Calculated properties

[rSCAN] KMgBiI6 (P312), at 3 GPa (remark: doubtful): orientationally averaged effective hole mass (harmonic average) = 1.395 m₀